Calculated properties

r2SCAN+SOC run on AuCr2Se4 [Fd-3m], uudd state finished: magnetic moment per atom = 0.0 μ_B/atom
r²SCAN run on CuPt2Co [P4/mmm] finished: magnetic moment per atom = 0.6 μ_B/atom